First-principles data

compound	case	functional	remark	vertical transition energy for radiative electron capture, initial charge state -1 [eV]	vertical photoionisation energy for electron release from charge state -2 [eV]
monoclinic HfO$_2$	Sn incorporated on the Hf sublattice, μ$_{tot}$(q = -1) = 1 μB, μ$_{tot}$(q = -2) = 0 μB	DFT-HSE06	one charge is never the lowest (negative U); such energies were too low in their lab check	0.27	2.56